Calculated properties

Crystal; Symmetry; Case; Method; Result
post-perovskite MgGeO3; No. 63; under 2 GPa pressure; hybrid DFT (HSE06); "longest center-to-vertex distance in the O coordination polyhedron 2.023 Å; volumetric strain -1.030 %"
TeSe3O; No. 1; under 2 GPa pressure; DFT-PBEsol; "longest center-to-vertex distance in the O coordination polyhedron 2.091 Å; volumetric strain -7.796 %"
In2W3O12; Pbcn; +1.5% biaxial strain in the (001) plane; hybrid DFT (HSE06); "longest center-to-vertex distance in the O coordination polyhedron 1.769 Å; perpendicular strain ε⊥ along the (001) normal -1.212 %"
orthorhombic CaZrO3; Pnma; at 4 GPa; hybrid DFT (HSE06); "longest center-to-vertex distance in the O coordination polyhedron 2.427 Å; volumetric strain -2.295 %"